Simulation summary

When BaSrZr2O6 (I-42m) is calculated with DFT (PBE), the lattice parameter a is 5.888 Å, the lattice parameter c is 8.454 Å, the D_calc is 5.703 g/cm3, the mean distance to the closest neighbouring atom is 2.237 Å and the separation of the closest pair of atoms is 2.114 Å.
When a neutral O interstitial defect in silicon (32-atom cell, from the pure elements) is calculated with DFT (PBEsol) (remark: doubtful), the E_form is -2.40 eV.